According to DFT-r2SCAN, orthorhombic Zn3Ti2Sc3 [Immm, no. 71] has a volume of 18.3 Å³/atom.
According to r²SCAN+rVV10, triclinic C24H16CuF6O4 [P-1, no. 2] has a volume of 9.6 Å³/atom.